## amorphous ternary oxide containing gallium and zinc in a mole ratio of 1 to 1, Zn atom (neighbours O at 1.91, 2.01, 2.10 and 2.11 Å; nearest metal Ga at 3.14 Å), defect-free, quenched sample 6
r²SCAN ΔSCF results
remark: not checked against measurements; a learned potential made the glass
ΔBE(Zn 2p) relative to the Zn mean in the defect-free film: 0.31 eV

## one H2 molecule on free-standing monolayer 1H-WS2 with a vacancy of one W and three of its S neighbours (cut from the upper face)
HSE06-D3(BJ) on r²SCAN+rVV10 geometries results
remark: r2SCAN+rVV10 missed its lab check on the few such cases measured; the defect has reconstructed, with an atom moved to another site; the molecule can also react with the sheet
energy of the upper-side physisorbed state relative to the separated gas and sheet, negative if bound: -0.099 eV